First-principles data

HISS gives N-decorated O vacancy near the interface of amorphous SiO2 on amorphous InGaZnO4 (2.2 Å into the a-InGaZnO4 from interface 1) (remark: one site in one model; includes a wider rearrangement of the stack; not checked against measurements) a N binding energy at fixed charge state q = +1 (free-atom reference, positive = bound) of 3.17 eV.
HISS gives N-decorated O vacancy near the interface of amorphous Al2O3 on amorphous InGaZnO4 (1.5 Å into the a-InGaZnO4 from interface 1) (remark: one site in one model; the carrier is trapped on other atoms nearby; includes a wider rearrangement of the stack; not checked against measurements) a dissociation energy for release of a free N atom, E_F = E_CBM of a-InGaZnO4 of 5.29 eV.